First-principles data

crystal & space group & case & functional & remark & result \\
\hline
Zn$_{4}$P$_{6}$N$_{12}$Se & I$\bar{4}$3m & neutral antisite selenium on the phosphorus sublattice, 46-atom cell, from the pure elements & r²SCAN & - & E$_{f}$ 7.92 eV \\
YSb7 & Pm & far pair & vdW-DF3-opt1 & doubtful: it includes the strain energy of another functional's geometry & pair interaction energy (negative = attractive) -0.339 eV \\
CaF2 & P-62m & neutral Ca vacancy (site 2 of 2), 27-atom cell, F-rich & r²SCAN & doubtful: the cells may differ in a second way, such as a distortion that only some of them made, so their differences needn't come from the stated change & E$_{f}$ 1.09 eV \\
Nb$_{5}$Ba$_{2}$O$_{9}$ & P4/mmm & ruthenium-for-niobium substitution (5-fold site), 1 in 10 & r2SCAN+SOC & - & density of electronic states g(E) within roughly 0.4 eV on either side of the Fermi level 0.200 states/eV per atom \\